With r2SCAN+rVV10, we obtain for Rh4SnAs (R-3m) (remark: doubtful: it includes the strain energy of another functional's geometry) an E$_f$ of -0.3 eV atom⁻¹.
With GGA-PBEsol, we obtain for Co3Ag (Pmmm) a net magnetic moment μ of 1.2 μ_B/atom.
Calculations on monoclinic Sr$_2$PtPd$_3$As$_4$ (Cm, No. 8) (biaxial ε$_∥$ = +2.4%, (001) plane) with PET-MAD-S 1.6 (machine-learned potential) yield an atomic volume of 21 Å³ per atom.
Calculations on rhombohedral LaBiFe$_2$O$_6$ (R3, No. 146) with LDA yield an electron band mass of 2.19 m₀.
With GGA-PBE, we obtain for an atomically thin sheet of InGaSSe (uniaxial strain of +1.2% in the sheet plane, transverse to the shortest primitive vector) a mean distance to the closest neighbouring atom of 2.532 Å, a height difference Δz between the highest and lowest atoms of 5.030 Å, a shortest S–neighbor distance in the first coordination shell of 2.438 Å, a maximum first-shell S–neighbour separation r$_{max}$ of 2.452 Å and an in-plane transverse strain of -0.270 %.
With TASK, we obtain for hexagonal WMoSe$_2$Te$_2$ (P-6m2, No. 187) an electron band mass of 0.44 m₀.
With PET-OMAD-S (machine-learned potential), we obtain for monoclinic Cs$_3$BrI$_2$ (C2/m, No. 12) a lowest optical-branch frequency at the BZ center (negative for an imaginary mode) of 33.50 1/cm.
With MACE-MPA-0 (machine-learned potential), we obtain for tetragonal AgCu$_2$Ga (P4/mmm, No. 123) (biaxial ε$_∥$ = +1%, (001) plane) (remark: doubtful: it relaxed to a cell whose proportions differ from the given one's by over 8%) an atomic volume of 14 Å³ per atom.
With r²SCAN, we obtain for tetragonal Ba$_3$TaTi$_2$O$_9$ (P4/mmm, No. 123) an atomic volume of 13 Å³ per atom.
With GFN1-xTB (tight binding), we obtain for trigonal In$_3$P$_2$As (P3m1, No. 156) (remark: without LO-TO splitting) a maximum zone-center phonon frequency (no LO-TO splitting) of 336 1/cm.
Calculations on ZrSiC2 (R3m) with LDA yield a calculated minimum direct band gap of 0.954 eV.
Calculations on a sheet of TiSnTeSSe2 with rSCAN yield an ionization potential (IP) of 5.8 eV.
Calculations on trigonal Mg$_3$Zn$_3$STe$_5$ (P3m1, No. 156) with PET-OMat-S+D3(BJ) (machine-learned potential) (remark: without LO-TO splitting) yield a maximum zone-center phonon frequency (no LO-TO splitting) of 374 1/cm.
Calculations on rhombohedral Zn$_2$AsI (R3m, No. 160) with PBE+D3(BJ) yield an electron band mass of 0.09 m₀.
Calculations on cubic In$_4$AsN$_3$ (P-43m, No. 215) with GGA-PBEsol (remark: without LO-TO splitting) yield a maximum zone-center phonon frequency (no LO-TO splitting) of 465 1/cm.
Calculations on tetragonal PbSrHf$_2$O$_6$ (P4/mmm, No. 123) with SevenNet-0 (machine-learned potential) yield an E$_f$ of -3.0 eV atom⁻¹.
With GGA-PBE, we obtain for monoclinic CsH$_2$SbO$_4$ (P2$_1$, No. 4) (biaxial ε$_∥$ = -2.25%, (001) plane) an electron band mass of 0.63 m₀.
Calculations on Mo4SSeTe6 (P3m1) (-0.8% biaxial strain in the (0001) plane) with LDA (remark: doubtful: the gap is so narrow that the bands may be crossed or inverted) yield a calculated energy gap of 0.1 eV.
Calculations on rhombohedral ZrMoCSi (R3m, No. 160) with r²SCAN yield a calculated density of 6.494 g/cm³, a mean distance to the closest neighbouring atom of 2.301 Å, an a-axis lattice constant of 3.264 Å, a c of 18.90 Å and a ⟨d⟩ from the Mo site to its 3 NNs of 2.161 Å.
Calculations on tetragonal LaSi$_2$NbO$_8$ (I-4m2, No. 119) ((100) plane strained biaxially by +2.4%, remaining dimensions unchanged) with HSE06@PBE yield a calculated minimum direct band gap of 4.112 eV.
With SevenNet-l3i5 (machine-learned potential), we obtain for orthorhombic GaIn$_3$PAs$_3$ (Amm2, No. 38) an E$_f$ of -0.3 eV atom⁻¹.
Calculations on trigonal SnSi$_5$C$_4$Ge$_2$ (P3m1, No. 156) with GGA-PBEsol yield an a-axis lattice constant of 3.380 Å, a c of 17.30 Å, a calculated density of 4.388 g/cm³ and a mean distance to the closest neighbouring atom of 1.982 Å.
Calculations on YV4Tl8 (I4/mmm) with GGA-PBE yield an atomic volume of 23 Å³ per atom.
With PBE+U, we obtain for monoclinic KMnCu$_2$F$_7$ (C2/m, No. 12) an E$_f$ of -2.4 eV atom⁻¹.